Simulation summary

We ran HSE06 on the (100) face of ordered Ga0.7Al0.3 in C2/m (22.2 Å film) (remark: doubtful) and found that its work function is 4.13 eV.
We ran r²SCAN on a (10-10) film of Ba5Ca (about 13 Å thick ({11-20} on the underlying hexagonal axes), with Sr for the outermost Ba) and found that its work function is 2.53 eV.
When the (100) surface of In3Sn in I4/mmm (9.4 Å film) is calculated with HSE06, the work function is 3.98 eV.
When a film, in (110) orientation, of PtZnIn (about 11 Å thick, with Ga for the outermost In) is calculated with r²SCAN (remark: doubtful: the k-mesh, or the interpolation on it, may be too coarse), the work function is 4.40 eV.
When the (110) surface of Mn3Co in Fm-3m (4.0 Å film) is calculated with PBEsol (remark: doubtful), the work function is 4.74 eV.
We ran LDA on the (11-20) surface of TiIrPt in P63/mmc (8.7 Å film) and found that its work function is 5.26 eV.
We ran optB88-vdW on the (110) face of MgPt2Al in P4/mmm (4.1 Å film) and found that its work function is 4.38 eV.
When the (10-10) face of TaIrRh in P63/mmc (15.2 Å film) is calculated with rMS-RPBEl, the work function is 3.77 eV.
When the (100) face of Sc4Bi2O in I4/mmm (4.3 Å film) is calculated with HSE06, the work function is 3.60 eV.
We ran HSE06 on the (100) surface of In3Ga2Te3Se2 in I4/mmm (6.2 Å film) and found that its work function is 4.58 eV.
When the (110) face of Hf2Ru in P4/mmm (6.8 Å film) is calculated with vdW-DF3-opt1, the work function is 4.35 eV.
When the (010) face of Cs2AuCdO in P21/m (7.3 Å film) is calculated with r²SCAN, the work function is 2.45 eV.
We ran HSE06 on a film, in (11-20) orientation, of Ba2MgAu6Al (about 10 Å thick (on the ordered crystal's own axes), with Pt for the outermost Au) and found that its work function is 3.56 eV.
We ran LDA on a sheet of Hf3S2SeTe3 in P31m (1 layer) and found that its work function is 4.95 eV.
When a film, in (100) orientation, of Pd5Au7 (about 13 Å thick ({10-12} on the underlying hexagonal axes), with Ag for the outermost Au) is calculated with HSE06, the work function is 4.89 eV.
When the (100) face of Y2InSn2 in P4/mbm (7.7 Å film) is calculated with r²SCAN, the work function is 3.49 eV.
We ran HSE06 on a (110) film of La8PtAu2 (about 10 Å thick (on the ordered crystal's own axes)) and found that its work function is 2.76 eV.
When the (110) face of MgPdAu6 in Fmmm (7.0 Å film) is calculated with r²SCAN, the work function is 4.99 eV.
When an atomically thin sheet of ScSe5 in Cmcm (2 layers) is calculated with HSE06+D3(BJ) (remark: doubtful), the work function is 5.75 eV.
We ran r²SCAN on a film, in (010) orientation, of CaIr2B2 (about 9 Å thick, with Sr for the outermost Ca) and found that its work function is 3.89 eV.
We ran r²SCAN on the (010) face of Ti4Ni2P3 in Amm2 (21.4 Å film) (remark: doubtful: the smearing may have much effect on the result) and found that its work function is 3.65 eV.
When the (110) face of C54 titanium digermanide in Fddd (4.3 Å film) is calculated with r²SCAN, the work function is 3.98 eV.
We ran PBEsol on the (100) surface of LaRu2Ge2 in I4/mmm (4.3 Å film) and found that its work function is 4.22 eV.
We ran PBEsol on the (110) surface of Nb2WCrC2 in P4mm (4.4 Å film) and found that its work function is 4.36 eV.
When the (10-10) face of Hf6CuTe2 in P-62m (6.5 Å film) is calculated with r²SCAN, the work function is 3.69 eV.
We ran r2SCAN+SOC on the (010) face of InAlPSb in P21/m (9.9 Å film) and found that its work function is 4.48 eV.
When the (110) face of Ga2PBi in I-42d (6.2 Å film) is calculated with SCAN, the work function is 4.72 eV.
When a film, in (110) orientation, of MgSc3Ir2 (about 9 Å thick (on the ordered crystal's own axes), with Ni for the outermost Ir) is calculated with PBEsol, the work function is 3.54 eV.
We ran LDA on the (110) surface of Au5Ag4Al in P4/mmm (6.2 Å film) and found that its work function is 4.74 eV.
When the (10-10) face of Ti6ZnAs2 in P-62m (17.8 Å film) is calculated with SCAN+rVV10, the work function is 3.93 eV.
We ran r²SCAN on a film, in (010) orientation, of HfIn2 (about 14 Å thick) and found that its work function is 3.91 eV.
When the (110) face of TaPt2 in I4/mmm (11.9 Å film) is calculated with rMS-RPBEl, the work function is 4.82 eV.